## gas-phase dissociation GeF4(py)⁺ (in loosely held pieces) → GeF4⁺ + pyridine, py: pyridine
ωB97M-V//ωB97X-D3(BJ) results
remark: not checked against measurements
dissociation energy at 0 K: 5.72 eV

## reaction CrO2F2⁺(g) → CrO2F(g) + F⁺(g)
ωB97M-V//ωB97X-D3(BJ) results
remark: not checked against measurements; unsure, as CCSD(T) disagrees; the double hybrid and the other functionals disagree; spin-contaminated
dissociation energy at 0 K: 9.05 eV

## gas-phase dissociation GaH3(PH3)⁻ (rearranged) → GaH2(PH3) + H⁻
ωB97M-V//ωB97X-D3(BJ) results
remark: not checked against measurements
dissociation energy at 0 K: 2.74 eV

## gas-phase reaction CoH(CO)⁻ → Co(CO)⁻ + H
ωB97M-V//ωB97X-D3(BJ) results
remark: not checked against measurements; unsure, as CCSD(T) disagrees; the double hybrid and the other functionals disagree; spin-contaminated
dissociation energy at 0 K: 3.45 eV

## gas-phase elimination of atomic fluorine from IrF3(NH2)⁺ yielding IrF2(NH2)⁺
ωB97M-V//ωB97X-D3(BJ) results
remark: not checked against measurements; a ground state's spin is unsure; spin-contaminated
dissociation energy at 0 K: 2.27 eV

## gas-phase dissociation Si(O)Me2⁺ → Si(O)Me⁺ + CH3
ωB97M-V//ωB97X-D3(BJ) results
remark: not checked against measurements
dissociation energy at 0 K: 2.38 eV

## the gas-phase dissociation AuS⁻ → Au + S⁻
ωB97M-V//ωB97X-D3(BJ) results
remark: not checked against measurements; includes a large, rough spin-orbit shift
dissociation energy at 0 K: 2.80 eV

## gas-phase dissociation Ru(allyl)Cl(CO)2⁺ → Ru(allyl)(CO)2⁺ + Cl
ωB97M-V//ωB97X-D3(BJ) results
remark: not checked against measurements
dissociation energy at 0 K: 2.13 eV

## the gas-phase dissociation n-C4F9⁺ → CF3CF2CF2CF + F⁺, parent molecule: nonafluorobutyl radical
ωB97M-V//ωB97X-D3(BJ) results
remark: not checked against measurements
dissociation energy at 0 K: 13.27 eV

## loss of PF3 from gas-phase Rh(PF3)3⁺ to form Rh(PF3)2⁺
ωB97M-V//ωB97X-D3(BJ) results
remark: not checked against measurements
dissociation energy at 0 K: 1.46 eV

## gas-phase dissociation Hf(CH2Ph)Cl3⁻ (rearranged) → Hf(CH2Ph)Cl2⁻ (rearranged) + Cl
ωB97M-V//ωB97X-D3(BJ) results
remark: not checked against measurements
dissociation energy at 0 K: 4.38 eV

## gas-phase dissociation SnH2(OMe)⁺ → SnH(OMe) + H⁺
ωB97M-V//ωB97X-D3(BJ) results
remark: not checked against measurements
dissociation energy at 0 K: 7.64 eV

## the gas-phase dissociation InCl2(NMe3)⁻ → InCl2⁻ + NMe3
ωB97M-V//ωB97X-D3(BJ) results
remark: not checked against measurements
dissociation energy at 0 K: 0.47 eV

## the gas-phase dissociation MoF4Cl⁺ → MoF4 + Cl⁺
ωB97M-V//ωB97X-D3(BJ) results
remark: not checked against measurements
dissociation energy at 0 K: 5.60 eV

## the gas-phase dissociation SiH2(py)⁺ → SiH2 + pyridine⁺, py: pyridine
ωB97M-V//ωB97X-D3(BJ) results
remark: not checked against measurements
dissociation energy at 0 K: 3.91 eV

## gas-phase dissociation InMe(OMe)⁻ → In(OMe)⁻ + CH3
ωB97M-V//ωB97X-D3(BJ) results
remark: not checked against measurements
dissociation energy at 0 K: 2.29 eV